With rVV10, we obtain for C10H8N2 (P21/c) (+3% uniaxial strain along [001], other dimensions held) (remark: doubtful) a harmonic mean of the directional hole effective masses of 3.695 m_0.
Calculations on FeCo2Ni (No. 119) with PET-OMat-S (machine-learned potential) yield a cell volume per atom of 11.0 Å^3/atom.
Calculations on Ga2SiGeO6 (P31m) with HSE06 yield a cell volume per atom of 12.0 Å^3/atom.
Calculations on Sn6Pb2O (No. 164) with PET-MAD-S 1.6 (machine-learned potential) yield a cell volume per atom of 26.1 Å^3/atom.
With mBEEF, we obtain for SrYMg4Pt2 (No. 38) (remark: doubtful: it includes the strain energy of another functional's geometry) a ΔE_f of -0.70 eV per atom.
Calculations on Na2ZnSiTe4 (No. 82) (at 2 gigapascals) with PET-MAD-S 1.6 (machine-learned potential) yield a cell volume per atom of 29.7 Å^3/atom.
Calculations on Li2CsAsI6 (No. 148) with PBEsol (remark: without LO-TO splitting) yield a highest phonon wavenumber at q = 0 (without LO–TO splitting) of 261 cm⁻¹.
Calculations on cubic quadruple perovskite SrMn7O12 ((001) plane strained biaxially by -3%, remaining dimensions unchanged) with PBEsol (remark: doubtful: two programs disagree under PBEsol) yield a density of electronic states g(E) within roughly 0.4 eV on either side of the Fermi level of 0.534 states/eV per atom and a spin polarization near the Fermi level of -30.87 %.